First-principles data

Within r2SCAN, ZrAuGe2 (P4/nmm) (on the lattice of ZrCuGe2) is found to have a lowest optical phonon frequency at Γ (imaginary shown as negative) of 28.56 cm^-1.

SrY3Zn2 (P4/mmm) was studied in HSE06 (remark: doubtful: it includes the strain energy of another functional's geometry), where its ΔE_f equals -0.2 eV per atom.